Calculated properties

| crystal | space group | method | remark | result |
|---|---|---|---|---|
| Ba₃Sb₂P | No. 189 | r2SCAN+SOC | The undoped crystal's own electrons and holes change the coefficient by 10 μV/K or more up to 10¹⁹ per cm³ at 600 K and up to 10²⁰ at 900 K, and the second set's often at heavier doping and lower temperature too. Those values, of which some even have their sign reversed, hang on the gap, and on giving electrons and holes the same relaxation time. r2SCAN usually makes a gap too narrow. HSE06 gives these bands a gap of 0.62 eV | undoped electrical conductivity over relaxation time at room temperature 0.0012 ×10¹⁸ per Ω m s; undoped electrical conductivity over relaxation time at 600 K 0.16 ×10¹⁸ per Ω m s; undoped electrical conductivity over relaxation time at 900 K 1.1 ×10¹⁸ per Ω m s |
| Bi₂SeS₂ | No. 71 | r2SCAN+SOC | The undoped crystal's own electrons and holes change the coefficient by 10 μV/K or more up to 10¹⁹ per cm³ at 600 K and up to 10²⁰ at 900 K, and the second set's often at heavier doping and lower temperature too. Those values, of which some even have their sign reversed, hang on the gap, and on giving electrons and holes the same relaxation time. r2SCAN usually makes a gap too narrow. HSE06 gives these bands a gap of 0.41 eV | σa/τ (undoped, 300 K) 0.0024 ×10¹⁸ per Ω m s; σa/τ (undoped, 600 K) 0.25 ×10¹⁸ per Ω m s; σa/τ (undoped, 900 K) 1.6 ×10¹⁸ per Ω m s; intrinsic electrical conductivity in the b direction divided by the relaxation time at room temperature 0.011 ×10¹⁸ per Ω m s; intrinsic electrical conductivity in the b direction divided by the relaxation time at 600 K 0.66 ×10¹⁸ per Ω m s; intrinsic electrical conductivity in the b direction divided by the relaxation time at 900 K 3.2 ×10¹⁸ per Ω m s |
| Cu₂CdGeTe₃S | No. 8 | r2SCAN+SOC | The undoped crystal's own electrons and holes change the coefficient by 10 μV/K or more up to 10¹⁸ per cm³ at 300 K, up to 10¹⁹ at 600 K and up to 10²⁰ at 900 K, and the second set's often at heavier doping and lower temperature too. Those values, of which some even have their sign reversed, hang on the gap, and on giving electrons and holes the same relaxation time. r2SCAN usually makes a gap too narrow. HSE06 gives these bands a gap of 0.66 eV | relaxation-time-normalized conductivity at room temperature (undoped, third-highest principal value) 0.040 ×10¹⁸ per Ω m s; relaxation-time-normalized conductivity at 600 K (undoped, third-highest principal value) 0.52 ×10¹⁸ per Ω m s; relaxation-time-normalized conductivity at 900 K (undoped, third-highest principal value) 1.7 ×10¹⁸ per Ω m s |
| ordered AgGe₀.₅Si₀.₅Te₂ | No. 42 | r2SCAN+SOC | The undoped crystal's own electrons and holes change the coefficient by 10 μV/K or more up to 10¹⁸ per cm³ at 300 K, up to 10¹⁹ at 600 K and up to 10²⁰ at 900 K, and the second set's often at heavier doping and lower temperature too. Those values, of which some even have their sign reversed, hang on the gap, and on giving electrons and holes the same relaxation time. r2SCAN usually makes a gap too narrow. HSE06 gives these bands a gap of 0.41 eV | σc/τ (undoped, 300 K) 0.092 ×10¹⁸ per Ω m s; σc/τ (undoped, 600 K) 0.62 ×10¹⁸ per Ω m s; σc/τ (undoped, 900 K) 1.5 ×10¹⁸ per Ω m s |